Simulation summary

ScSnTe (P4/nmm, No. 129), at 4 gigapascals | HSE06 | calculated band gap: 0.00 eV
Cd4SSeTe2 (R3m, No. 160), (0001) biaxial strain, ε = -1% | LDA | elastic strain energy: 1.565 meV/atom | average in-plane normal stress (+ tensile, − compressive): -0.855 GPa
Ga3NAs2 (I-4m2, No. 119), (001) biaxial strain, ε = +0.5% | r²SCAN | lattice parameter a: 3.773 angstrom | c lattice constant: 15.60 angstrom | volumetric mass density: 5.578 g/cm3 | mean nearest-neighbour distance: 2.252 angstrom | minimum first-shell coordination distance d_min of Ga: 2.111 angstrom | lattice strain Δd/d_0 of the (001) planes: -0.481 %
In2Al3P3Sb2 (R3m, No. 160) | PET-OMAD-S (machine-learned potential) | V/N: 25.5 Å3/atom
BaCaOsO6 (P3, No. 143) | r2SCAN+D3(BJ)-ATM | electron band mass: 1.38 m_e
In2AlAs2Sb (Imm2) | GGA-PBEsol | lowest optical phonon frequency at Γ (imaginary shown as negative): 43.94 cm-1 | isotropic average of the lattice thermal conductivity tensor at 300 K: 12.48 W/(m K) | orientation-averaged phonon thermal conductivity at 300 K for isotopically pure material: 12.53 W/(m K)
Rb2NaLiSe2 (P-4m2) | evGW@r2SCAN | calculated minimum direct band gap: 4.680 eV
Ag2ZnGa2 (P-3m1, No. 164) | optB88-vdW (remark: doubtful: it includes the strain energy of another functional's geometry) | heat of formation: 0.05 eV per atom
BaPdNiGa (R3m, No. 160) | GGA-PBEsol | (ρλ)_ab: 12.03 10⁻¹⁶ Ω m² | product of resistivity and electron mean free path along the c direction: 36.39 10⁻¹⁶ Ω m² | Poisson's ratio (Hill): 0.332 | polycrystalline longitudinal sound velocity: 3.578 km s⁻¹ | isotropic aggregate V_S: 1.792 km s⁻¹ | Debye temperature from elastic constants: 214.7 K
LuMo5 (P4/mmm, No. 123) | GGA-PBEsol (remark: without LO-TO splitting) | maximum zone-center phonon frequency (no LO-TO splitting): 262 cm-1
SrLu2S4 (Fd-3m, No. 227) | GGA-PBEsol | incompressibility: 61 GPa
Ba3Mg2Cu2P4 (P-3m1) | LDA | V/N: 22.7 Å3/atom
Ba2ZnAl (P4/mmm, No. 123) | LAK | N(E) within ~0.2 eV of E_F: 0.744 states/eV per atom | Fermi-surface average of v_F: 3.647 10⁵ m/s
HfZrIn (P63/mmc, No. 194) | GGA-PBEsol | N(E) within ~0.4 eV of E_F: 0.983 states/eV per atom | polycrystalline shear modulus in the Voigt-Reuss-Hill approximation: 52.18 GPa | Hill Young's modulus E_H: 135.5 GPa | elastic tensor component C11: 188.9 GPa | elastic tensor component C12: 100.5 GPa | elastic tensor component C13: 56.67 GPa
Cd2GeS4 (I-42m, No. 121) | vdW-DF-cx | hole eff. mass (directional harmonic avg.): 0.853 m_e
CsNaH2 (R3m) | GGA-PBEsol (remark: doubtful) | hole eff. mass (directional harmonic avg.): 0.786 m_e
BeZn4S4Te (R3m, No. 160) | PET-MAD-S 1.6 (machine-learned potential) | V/N: 20.2 Å3/atom
In5GaN6 (P31m) | PET-OMat-S (machine-learned potential) | V/N: 15.3 Å3/atom
Ba6SnGeO2 (Fm-3m, No. 225) | MACE-MPA-0 (machine-learned potential) | heat of formation: -1.38 eV per atom
strontium hexafluorotitanate (R-3m, No. 166), (0001) biaxial strain, ε = -1.5% | MACE-MPA-0 (machine-learned potential) | elastic strain energy: 2.169 meV/atom | average in-plane normal stress (+ tensile, − compressive): -1.774 GPa
Cs2HfBr5I (I4mm), +2% uniaxial strain along [110] | r²SCAN | V/N: 38.8 Å3/atom
Ag2GeTe2S (Cmc21, No. 36) | r2SCAN+SOC | mixing energy relative to Ag2GeS3 and Ag2GeTe3 in the Cmc21 structure: 33.4 meV/atom
HfNbRuZn (I4/mmm, No. 139), shear strain of +3.38% between the [001] and [110] directions | optB86b-vdW | N(E) within ~0.2 eV of E_F: 0.767 states/eV per atom | elastic strain energy: 3.581 meV/atom | shear stress σ_s: 2.132 GPa
PbZn3SSe3 (P3m1, No. 156) | MACE-MPA-0 (machine-learned potential) | lowest optical phonon frequency at Γ (imaginary shown as negative): 13.01 cm-1
Mg4ZnSn (P4/mmm, No. 123) | PET-OMAD-S (machine-learned potential) | incompressibility: 42 GPa
Lu2RhNi3 (R-3m, No. 166) | r²SCAN (remark: without LO-TO splitting) | maximum zone-center phonon frequency (no LO-TO splitting): 286 cm-1
BaPbMgO2Br2 (Cm, No. 8) | r²SCAN | volumetric mass density: 5.684 g/cm3 | mean nearest-neighbour distance: 2.345 angstrom | unit-cell edge length b: 3.998 angstrom | c lattice constant: 7.848 angstrom | cell angle beta (conventional cell): 121.3 deg
TaNbN (P-3m1, No. 164) | PET-MAD-S 1.6 (machine-learned potential) | heat of formation: -0.93 eV per atom
ScTaN2 (P63/mmc, No. 194) | r²SCAN | lattice parameter a: 3.058 angstrom | c lattice constant: 10.59 angstrom | volumetric mass density: 9.833 g/cm3 | mean nearest-neighbour distance: 2.204 angstrom; vs experiment: a = 3.053, c = 10.569 Å (ScMN2-type (inverse MAX phase), powder X-ray diffraction)
2H-silicon carbide (P63mc, No. 186), +1.2% axial strain in the [1-100] direction | r²SCAN | average strain perpendicular to the loading direction: -0.148 %
Zr7Cr (Cmmm) | HSE06 | V/N: 21.8 Å3/atom
PbSn (R-3m, No. 166), -1% axial strain in the [1-100] direction | r2SCAN+SOC | calculated band gap: 0.00 eV